{"formula": "S-substituted SnO2 (P42/mnm, O-site dopant fraction x = 3.12%, N_S = 1.7×10²¹ cm⁻³)", "case": "periodic array of neutral dopants, at the undoped r2SCAN lattice, site symmetry m, no spin-orbit coupling", "xc": "HSE06 on r²SCAN geometries", "remark": "not checked against measurements; another form is close in energy, and other methods may prefer it; other states lie between the host-like edges", "calculated E_LUMO − E_HOMO of the doped cell over the sampled k-points [eV]": 2.353}